First-principles data

Crystal; Symmetry; Theory; Formation energy from the elements [eV per atom]
Rh4Bi4SeS3; R3; PBEsol; -0.46
RuPdAs (ruthenium palladium arsenide); F-43m; RPA@r2SCAN; -0.20
Pb5C4Ge; I-4m2; PET-MAD-S 1.6 (machine-learned potential); 1.24
InGa5Sb4As2; P1; PBEsol; -0.15